Computed values

Within DFT-r2SCAN, the point defect P$_\text{O}$ (site 2 of 4) in monazite-type VLaO$_{4}$ (1 of 16 replaced) is found to have a net spin magnetic moment per cell of 1 Bohr magnetons and a highest spin magnetic moment among all atomic sites of 0.398 Bohr magnetons.